First-principles data

* Cd$_{2}$Hg$_{2}$S$_{3}$Se in P3m1, +1% biaxial strain in the (10-10) plane: PET-OMat-S (machine-learned potential) (remark: without LO-TO splitting) highest optical phonon frequency at Γ 267 cm-1
* K$_{4}$CuCrS$_{4}$ in I222: DFT (LDA) min. optical phonon freq. at Γ (imag. as negative) 81.62 cm-1
* HfPtS$_{2}$Se$_{2}$ in P2/m, +3.38% shear strain between [001] and [010]: HSE03 calculated bandgap 0.83 eV
* PbSiGe$_{2}$ in R3m, +1.6% uniaxial strain along [0001]: DFT-PBEsol average volume per atom 26.5 Å3/atom
* HfZrSi$_{2}$O$_{8}$ in I$\bar{4}$m2, +1.2% uniaxial strain along [100]: DFT-PBE hole effective mass m$_{h}$* harmonically averaged over directions 2.277 m_0, energy relative to the unstrained structure 1.488 meV/atom, uniaxial stress σ (positive in tension) 3.888 GPa
* In$_{3}$NTe$_{3}$ in P$\bar{6}$2m: DFT-PBE N(E) within ~0.2 eV of E$_{F}$ 0.595 states/eV per atom
* ZrMo$_{3}$N$_{4}$ in P$\bar{3}$m1: DFT-PBEsol N(E) within ~0.2 eV of E$_{F}$ 0.381 states/eV per atom
* ordered WS$_{0.5}$Se$_{1.5}$ in P3m1: GFN1-xTB (tight binding) average volume per atom 18.3 Å3/atom
* Ga$_{2}$Al$_{2}$PAs$_{3}$ in P$\bar{4}$m2: optB88-vdW calculated smallest valence-to-conduction band gap at the same k-point 1.183 eV
* PbCaFeNbO$_{6}$ in F$\bar{4}$3m: MACE-MPA-0 (machine-learned potential) average volume per atom 12.9 Å3/atom
* κ-Al$_{2}$O$_{3}$, -1.2% biaxial strain in the (010) plane: DFT (r2SCAN) (remark: doubtful) hole effective mass m$_{h}$* harmonically averaged over directions 2.656 m_0
* Cs2MnSnTe4 in Fddd: DFT (r2SCAN) electron effective mass 0.31 m_0
* thortveitite-type Cd$_{2}$As$_{2}$O$_{7}$ in C2/m: HSE06@PBE calculated bandgap 3.40 eV
* TaNb2AsO10 in P-4: PET-OMat-S+D3(BJ) (machine-learned potential) min. optical phonon freq. at Γ (imag. as negative) 67.64 cm-1
* ScIn$_{2}$GaN$_{4}$ in Cm, -1.5% biaxial strain in the (001) plane, other dimensions held: DFT-PBEsol electron effective mass 0.15 m_0
* TlSbSn$_{2}$O$_{6}$ in Amm2: DFT-PBEsol mass density 7.936 g/cm3, mean nearest-neighbour distance 2.102 Å, cell parameter a 8.122 Å, lattice constant b 5.762 Å, unit-cell edge length c 5.898 Å, Sn-site bond length averaged over the 4 nearest neighbours 2.043 Å